DFT results

[DFT (PBE)] beta-Ge₃N₄, (0001) plane strained biaxially by -1.2%: theoretical bandgap energy = 1.97 eV
[HSE06@PBE] GaAlN2 (space group P3m1), P3m1 order with 17% unlike pairs: theoretical bandgap energy = 3.94 eV
[B3PW91] Al₃SbAs₂ (space group P3m1): theoretical bandgap energy = 1.74 eV
[DFT (PBEsol)] Re2Si (space group P63/mmc), on the lattice of Fe2Si: theoretical bandgap energy = 0.00 eV
[HSE06@PBE] Ga₂AlBAs₄ (space group Pm), at 6 GPa: theoretical bandgap energy = 1.25 eV
[WC] PdAu₃Sn₂ (space group C2/m): theoretical bandgap energy = 0.00 eV
[HSE06@PBE] γ-P₃N₅: theoretical bandgap energy = 4.17 eV [observed: P3N5 (amorphous): optical gap = 5.1 eV (film, approximate value)]
[DFT (PBE)] ScAlN₂ (space group P3m1): theoretical bandgap energy = 0.54 eV